First-principles data

PBEsol gives PrAlGe in I41md (remark: doubtful) a D(E) averaged from about 0.2 eV below to about 0.2 eV above EF of 2.763 states/eV per atom. r2SCAN predicts that the δ-TaNO (100) surface (7.8 Å slab) has a γ_surf of 1.0 J m-2. MACE-MPA-0 (machine-learned potential) gives the (100) surface of CaNiAsN in P4/nmm (3.7 Å film) a γ_surf of 0.9 J m-2. r2SCAN predicts that TaNbWRu in F-43m has a heat of formation of -0.3 eV atom⁻¹. r2SCAN gives tetragonal Pb₂AcNaS₄ in I4/mmm an electron band mass of 0.19 m_e. AM05 gives a neutral Cl-site vacancy in orthorhombic AgRb₂Br₃Cl in Amm2 (28-atom supercell, referenced to the pure elements) an energy of formation of 1.1 eV. PBEsol predicts that the neutral H interstitial in monoclinic Hg₆SeTe₅ in Pm (calculated in a cell of 24 atoms) has a largest displacement magnitude among host-lattice atoms of 0.842 angstrom. vdW-DF3-opt1 predicts that the cubic InCaF₆ (001) surface in Fm-3m (12.9 Å slab) (remark: doubtful: it includes the strain energy of another functional's geometry) has a γ_surf of 0.3 J m-2. HSE06 predicts that a neutral Ti-site vacancy in orthorhombic InPd₂Ti₂Sb in Fdd2 (calculated in a cell of 24 atoms) (remark: doubtful: the moment doesn't fit the electron count, so bands are partly filled on this k-mesh) has a calculated electronic gap between occupied and empty levels of 0.000 eV, a net μ_spin per cell of 1.75 μB and a maximum local spin moment of 0.647 μB. r2SCAN+SOC predicts that an As substitutional on N (site 3 of 7) in trigonal Al₂Ga₆N₇P in P3m1 (doped with 14.3% arsenic) has a D(E) averaged from about 0.4 eV below to about 0.4 eV above EF of 0.067 states/eV per atom. HSE06 gives rhombohedral Ni₃CoGeSi₃ in R3 a D(E) averaged from about 0.4 eV below to about 0.4 eV above EF of 0.217 states/eV per atom. HSE06 predicts that the XA-type CoFe₂Si (110) surface (5.9 Å slab) has a magnetic moment per atom of 1.8 μB per atom. LDA predicts that trigonal KGeVCl₆ in P312 has a maximum local spin moment of 1.829 μB. TM gives the (100) surface of ScMnPt2 in I4/mmm (6.1 Å film) (remark: doubtful: it includes the strain energy of another functional's geometry) a γ_surf of 2.0 J m-2. PET-OMAD-S (machine-learned potential) predicts that tetragonal Ga₂InZr₂ in P4/mbm has a heat of formation of -0.5 eV atom⁻¹. r2SCAN predicts that a Re substitutional on Cd in tetragonal CdCu₂GeTe₄ in I-42m (1-in-4 replacement) has an a-axis length of 6.156 angstrom, a cell parameter along the c axis of 12.02 angstrom, a mean distance between the dopant and its 4 nearest neighbours of 2.550 angstrom and a change in average atomic volume of -0.667 %. HSE06 predicts that a Hf substitutional on Zr in monoclinic ZrPbTl₂Se₄ in C2/c (1-in-4 replacement) (remark: doubtful: it includes the strain energy of another functional's geometry) has a ΔE_sub of 0.1 eV. HSE06 predicts that O substituting for F in Na2SnF6 in P-31m (1 in 36) has a calculated max. energy gap near EF of 4.025 eV, a calculated electronic gap between occupied and empty levels of 4.025 eV, a net μ_spin per cell of 1 μB and a maximum local spin moment of 0.877 μB. PBEsol predicts that triclinic Ti₂CaO₅ in P-1 (remark: doubtful) has a hole conductivity effective mass (directional harmonic mean) of 4.460 m_e. r2SCAN predicts that a neutral Fe-site vacancy in trigonal Fe₂NbBa₃O₉ in P-3m1 (calculated in a cell of 30 atoms) has a mean outward relaxation of the nearest neighbours around the defect of 0.229 angstrom and a largest displacement magnitude among host-lattice atoms of 0.317 angstrom. r2SCAN predicts that a N substitutional on O in trigonal IrLaSbO₆ in P312 (1-in-18 replacement) has an a-axis length of 5.291 angstrom, a cell parameter along the c axis of 5.183 angstrom, a mean distance between the dopant and its 2 nearest neighbours of 1.964 angstrom and a change in average atomic volume of 0.517 %. HSEsol+SOC predicts that the hexagonal InZrSc (10-10) surface in P6₃/mmc (8.6 Å slab) (remark: doubtful: it includes the strain energy of another functional's geometry) has a γ_surf of 1.6 J m-2. HSE06 gives MgYHgTl in F-43m a calculated electronic gap between occupied and empty levels of 0.000 eV. r2SCAN gives hexagonal Al₃RuTi₂ in P6₃/mmc a D(E) averaged from about 0.4 eV below to about 0.4 eV above EF of 0.831 states/eV per atom.